Computed values

According to HSE06 hybrid DFT, the (101) surface of TmPO4 [I41/amd] (ending in Tm over 2 O, from the bulk band edges) (remark: 4f levels left out) has an electron affinity of -1.6 eV.

According to HSE06 hybrid DFT, the (10$\bar{1}$0) surface plane of Cs$_{3}$B$_{6}$H$_{12}$Se$_{4}$Br [P6$_{3}$mc, no. 186] (terminated by a half-occupied layer of H$_{2}$Br$_{2}$ over 2 H, from the bulk band edges) has an electron affinity of 1.1 eV.

According to r²SCAN+rVV10, the (001) surface plane of C$_{28}$H$_{28}$Cu$_{2}$I$_{2}$N$_{6}$S$_{2}$ [P$\bar{1}$, no. 2] (terminated by H (out of HS) over C, H, a half-occupied layer of H, C (out of CH$_{2}$) and NI, from the bulk band edges) has an electron affinity of 3.5 eV.

According to r2SCAN meta-GGA, the (01$\bar{1}$2) surface plane of Sr$_{3}$(BO$_{3}$)$_{2}$ [R$\bar{3}$c, no. 167] (terminated by O over Sr, from the bulk band edges) has an electron affinity of 0.1 eV.

According to HSE06 hybrid DFT, the (001) surface plane of weberite-type Gd$_{3}$NbO$_{7}$ [Cmcm, no. 63] (terminated by Gd$_{2}$O$_{3}$ over 2 O, from the bulk band edges) has an electron affinity of 0.8 eV.

At the HSE06 hybrid DFT level, the (31$\bar{1}$) surface plane of Ca$_{2}$HfSnN$_{4}$ [P2/m, no. 10] (terminated by N (out of Ca$_{2}$HfSnN$_{4}$) over Ca$_{2}$HfSnN$_{3}$ (out of Ca$_{2}$HfSnN$_{4}$) and Ca$_{2}$HfSnN$_{4}$, from the bulk band edges) shows an electron affinity of 2.1 eV.

According to HSE06 hybrid DFT, the (001) surface plane of Bi$_{4}$MgO$_{8}$ [P$\bar{1}$, no. 2] (terminated by a half-occupied layer of Bi over Bi and O, from the bulk band edges) has an electron affinity of 3.3 eV.

At the r2SCAN meta-GGA level, the (110) surface plane of HfTi$_{2}$Ni$_{4}$Sb$_{4}$ [I$\bar{4}$2m, no. 121] (terminated by Ni over Ti$_{2}$Sb$_{2}$, from the bulk band edges) shows an electron affinity of 3.9 eV.

At the HSE06 hybrid DFT level, the (001) surface plane of Mg$_{2}$V$_{2}$O$_{7}$ [C2/c, no. 15] (terminated by Mg over O, from the bulk band edges) shows an electron affinity of 3.9 eV.

According to HSE06 hybrid DFT, the (0001) surface plane of Sb$_{2}$SeS$_{2}$ [R$\bar{3}$m, no. 166] (terminated by S over Sb, from the bulk band edges) has an electron affinity of 5.1 eV.

According to HSE06 hybrid DFT, the (211) surface plane of Y$_{3}$Cu$_{3}$Sb$_{4}$ [I$\bar{4}$3d, no. 220] (terminated by Sb over Y, from the bulk band edges) has an electron affinity of 3.6 eV.

At the r²SCAN+rVV10 level, the (10$\bar{1}$) surface plane of HfSe$_{2}$S [P2$_{1}$/m, no. 11] (terminated by S over 2 Se, from the bulk band edges) shows an electron affinity of 4.9 eV.

According to HSE06 hybrid DFT, the (100) surface plane of MgHg$_{4}$Te$_{5}$ [I$\bar{4}$m2, no. 119] (terminated by MgHg$_{4}$Te$_{5}$ over MgHg$_{4}$Te$_{5}$, from the bulk band edges) has an electron affinity of 4.9 eV.

According to r²SCAN+rVV10, the (321) surface plane of B2 BaTe (terminated by BaTe over BaTe, from the bulk band edges) has an electron affinity of 2.9 eV. When BaTe (cubic, Fm-3m) is measured, the electron affinity is 1.43 eV (298 K).

At the r²SCAN+rVV10 level, the (011) surface plane of C$_{14}$H$_{12}$CdN$_{8}$S$_{2}$ [P$\bar{1}$, no. 2] (terminated by H (out of HN) over H (out of CH), H, C (out of CS) and H, from the bulk band edges) shows an electron affinity of 3.7 eV.

At the HSE06 hybrid DFT level, the (100) surface plane of rutile MnF$_{2}$ [P4$_{2}$/mnm, no. 136] (terminated by F over Mn, from the bulk band edges) shows an electron affinity of 3.0 eV.

According to r²SCAN+U, the (021) surface plane of MnSc$_{2}$TeO$_{8}$ [Cmmm, no. 65] (terminated by a half-occupied layer of TeO$_{2}$ over O, from the bulk band edges) has an electron affinity of 5.0 eV.

According to HSE06 hybrid DFT, the (10$\bar{1}$7) surface plane of rhombohedral CrBr$_{3}$ (terminated by Br over Br, Br, Cr, Br and Cr, from the bulk band edges) has an electron affinity of 4.9 eV.

According to r2SCAN meta-GGA, the (10$\bar{1}$0) surface plane of Cs$_{2}$HfF$_{6}$ [P$\bar{3}$m1, no. 164] (terminated by Cs over F, from the bulk band edges) has an electron affinity of -0.5 eV.

According to HSE06 hybrid DFT, the (001) surface of AgCuCdGeSe4 [I-4] (ending in half a plane of AgCu over 2 Se, from the bulk band edges) has an electron affinity of 4.4 eV.

According to r2SCAN meta-GGA, the (011) surface plane of K$_{2}$Be(SeO$_{4}$)$_{2}$·2H$_{2}$O [P2$_{1}$/c, no. 14] (terminated by OH over O, from the bulk band edges) has an electron affinity of 2.6 eV.

At the r2SCAN meta-GGA level, the (10$\bar{1}$0) surface plane of MgNH [P6/m, no. 175] (terminated by H over MgN, from the bulk band edges) shows an electron affinity of 1.9 eV.

According to r2SCAN meta-GGA, the (11-26) surface of ScCrN2 [R-3m] (ending in N over ScCr, from the bulk band edges) has an electron affinity of 2.8 eV.

At the HSE06 hybrid DFT level, the (010) surface of YMnAlO5 [Pbam] (ending in half a plane of Y over half a plane of O, half a plane of O, half a plane of Y and Al, from the bulk band edges) shows an electron affinity of 2.8 eV.